Calculated properties

Ca3TaN3(001) surface (#63), film 12.7 angstroms in thickness
functional: HISS
ionization energy: 3.36 eV

Ag2AlF5, (010) slab, slab thickness of about 14 Å, indexed in the ordered cell, F atoms nearest the surface replaced with H
functional: PBEsol+D3
ionization energy: 5.72 eV